| Formula | System | Theory | Remark | Nearest surface Ir distance from adsorbate C [angstrom] | Nearest surface Ir distance from adsorbate I [angstrom] | C–H bond length in the adsorbate [angstrom] | Carbon–carbon bond length in the adsorbate [angstrom] | C–I bond length in the adsorbate [angstrom] |
|---|---|---|---|---|---|---|---|---|
| CH₂CH₂I adsorbed on the Ir(111) surface precovered with 2.9 × 10^14 CH₂CHCH₂/cm² | 1.03 nm² cell | rev-vdW-DF2 | the layer rearranges into a higher form than its reference, and a lower one may exist | 2.14 | 2.73 | 1.10 | 1.49 | 2.27 |